First-principles data

## PF<sub>2</sub>* on Al/Ru-terminated RuAl(110)
rev-vdW-DF2 results
d(P_ads–Ru_surf), shortest: 2.25 Å
d(P_ads–Al_surf), shortest: 2.81 Å
longest fluorine-phosphorus bond length in the adsorbate: 1.62 Å